Computed values

1. trigonal AlGeO3 (P-31m), wavelength: 213, thickness: 1200, diameter: 40, bias: 3, gap: HSE06, bands: semilocal, electron mobility: 60: AMSET (on r2SCAN's bands) (remark: with an input set by hand) hole mobility in the photodiode 66.4 cm²/Vs
2. rhombohedral Lu6UO12, temperature: 900, carriers: electrons, doping: 19: r2SCAN relative contribution of polar optical phonons to electron scattering in the pure crystal at 900 K 0.00 %, polar optical phonon scattering rate of electrons in the pure crystal at 900 K 0 per ps, deformation potential constant E_1 for electrons 0.6 eV, ε_∞ used in AMSET 4.3, static relative permittivity supplied to AMSET 15.4, effective polar phonon frequency in energy units 61 meV
3. Sc2O2S (P63/mmc): strained cells' levels (r2SCAN, without spin-orbit coupling) deformation potential constant E_1 for electrons 0.9 eV
4. hexagonal LaPdHg (P-62m): r2SCAN bulk elastic modulus 82 GPa